Simulation summary

Formula, Space group, System, Theory, Phosphorus acceptor binding energy relative to the top of the valence band [eV], "Ionization energy of the deepest defect level, measured from the nearer band edge [eV]"
BeSe2Zn, I-42d, P replacing Se, "r²SCAN, against HSE06's band edges", 0.77, 0.77